Calculated properties

Mg3Pt12Ag intermetallic (P4/mmm) by r²SCAN+SOC → density of electronic states g(E) within roughly 0.4 eV on either side of the Fermi level 0.756 states/eV per atom
Hf3Si (hafnium silicide) (Pm-3n), Ta_Hf center, 1 out of 24 by rev-vdW-DF2 → density of electronic states g(E) within roughly 0.4 eV on either side of the Fermi level 1.076 states/eV per atom
CaLaY2C8 (calcium lanthanum yttrium carbide) (Imma) by PBEsol → density of electronic states g(E) within roughly 0.4 eV on either side of the Fermi level 0.226 states/eV per atom, energy of mixing ΔE_mix (reference states: LaYC4 and CaYC4, both in space group P4/nmm) 0.106 meV/atom
SrMg6Ga2 intermetallic (P4/mmm), neutral Va_Mg center (site 3 of 3), simulation box of 36 atoms by LDA → density of electronic states g(E) within roughly 0.4 eV on either side of the Fermi level 0.432 states/eV per atom
TaTi2SiC4 (P3m1), N_C center (next to 3 Si and 1 Ta), 1 out of 16 by TASK → density of electronic states g(E) within roughly 0.4 eV on either side of the Fermi level 0.183 states/eV per atom
TiNb5Mo6 intermetallic (Immm), neutral Ti_Mo center (next to 7 Nb and 1 Ti), simulation box of 24 atoms by r²SCAN+SOC → density of electronic states g(E) within roughly 0.4 eV on either side of the Fermi level 0.903 states/eV per atom
Ga8As5N3 (I4/mmm) by LDA → density of electronic states g(E) within roughly 0.4 eV on either side of the Fermi level 0.406 states/eV per atom
BaFe2Al9 intermetallic (P6/mmm), neutral B_i center, simulation box of 24 atoms by revTPSS → density of electronic states g(E) within roughly 0.4 eV on either side of the Fermi level 0.362 states/eV per atom
BaSrRhO3 (C2/m), S substituting for O (site 2 of 3), 1 in 18 by HSE06 → density of electronic states g(E) within roughly 0.4 eV on either side of the Fermi level 0.258 states/eV per atom
SrAuZn11 intermetallic (P-1), neutral Va_Zn center (next to 10 Zn), simulation box of 26 atoms by PBEsol → density of electronic states g(E) within roughly 0.4 eV on either side of the Fermi level 0.362 states/eV per atom
Ni6HfGe4 (nickel hafnium germanide) (P-6m2) by PBEsol → density of electronic states g(E) within roughly 0.4 eV on either side of the Fermi level 0.505 states/eV per atom
La2AgSi3 (Fmmm), Lu substituting for La (next to 4 Ag and 8 Si), 1 in 8 by HSE06 → density of electronic states g(E) within roughly 0.4 eV on either side of the Fermi level 0.293 states/eV per atom
Nb2MoAlC2 (niobium molybdenum aluminum carbide) (P3m1), neutral Va_Al center (next to 6 Al, 3 Mo and 3 Nb), simulation box of 48 atoms by r²SCAN+SOC → density of electronic states g(E) within roughly 0.4 eV on either side of the Fermi level 0.403 states/eV per atom
Ni2AgIn intermetallic (P-6m2) by HSEsol → density of electronic states g(E) within roughly 0.4 eV on either side of the Fermi level 0.456 states/eV per atom
SrCa3Ag3Pd intermetallic (Pmm2) by SOGGA → density of electronic states g(E) within roughly 0.4 eV on either side of the Fermi level 0.574 states/eV per atom
In4Au3SnBi (P3m1), Pb substituting for In (site 2 of 4), 1 in 16 by HISS → density of electronic states g(E) within roughly 0.4 eV on either side of the Fermi level 0.294 states/eV per atom
Pd2Au5Zn intermetallic (Pbam), Ni_Au center (site 3 of 3), 1 out of 20 by HSE06 → density of electronic states g(E) within roughly 0.4 eV on either side of the Fermi level 0.250 states/eV per atom
Mo3ReS4Se4 (Pmm2), neutral H_i center, simulation box of 24 atoms by LDA → density of electronic states g(E) within roughly 0.4 eV on either side of the Fermi level 0.416 states/eV per atom
La2Cu3Ga4Al intermetallic (P-4m2), neutral La_Ga center (site 1 of 3), simulation box of 30 atoms by HSEsol → density of electronic states g(E) within roughly 0.4 eV on either side of the Fermi level 0.344 states/eV per atom
Sc2TaCo3 intermetallic (P4/mmm) by r2SCAN → density of electronic states g(E) within roughly 0.4 eV on either side of the Fermi level 0.440 states/eV per atom, DOS spin polarization near E_F 65.42 %, G_Hill 77.09 GPa, Hill Young's modulus E_H 193.7 GPa, elastic modulus C11 233.1 GPa, elastic modulus C12 92.15 GPa
C15 ZrCo2, Hf_Zr center, 1 out of 8 by HISS → density of electronic states g(E) within roughly 0.4 eV on either side of the Fermi level 0.701 states/eV per atom
Fe3O4 (iron oxide) (Amm2), Pb_Fe center (site 2 of 2), 1 out of 18 by r2SCAN → density of electronic states g(E) within roughly 0.4 eV on either side of the Fermi level 0.235 states/eV per atom, DOS spin polarization near E_F -19.58 %, total spin moment m_s of the cell 5.97 μB, highest spin magnetic moment among all atomic sites 3.892 μB
CoPt2Ni2 intermetallic (I4mm), neutral Pt_Co center, simulation box of 25 atoms by r2SCAN → density of electronic states g(E) within roughly 0.4 eV on either side of the Fermi level 0.971 states/eV per atom, DOS spin polarization near E_F -62.00 %, total spin moment m_s of the cell 20.1 μB, highest spin magnetic moment among all atomic sites 2.103 μB
La6SbBi5 (C2/m), As substituting for Bi (site 1 of 3), 1 in 15 by HSEsol → density of electronic states g(E) within roughly 0.4 eV on either side of the Fermi level 0.118 states/eV per atom